| Crystal | Functional | Remark | Thermochemical threshold energy at 0 K [eV] |
|---|---|---|---|
| the gas-phase dissociative ionization e⁻ + Ir(O)H → IrO + H⁺ + 2 e⁻ | PBE0-D3(BJ)//ωB97X-D3(BJ) | not checked against measurements; a ground state's spin is unsure | 16.64 |
| gas-phase dissociative electron attachment e⁻ + Sn(OtBu)2 → Sn(OtBu)⁻ + OtBu | B2GP-PLYP-D3(BJ)//ωB97X-D3(BJ) | not checked against measurements | 2.83 |
| gas-phase dissociative electron attachment e⁻ + BH(OiPr) → BH + OiPr⁻ | ωB97M-V//ωB97X-D3(BJ) | not checked against measurements | 3.37 |
| the gas-phase dissociative electron attachment e⁻ + RhF2 → RhF + F⁻ | PBE0-D3(BJ)//ωB97X-D3(BJ) | not checked against measurements | 1.18 |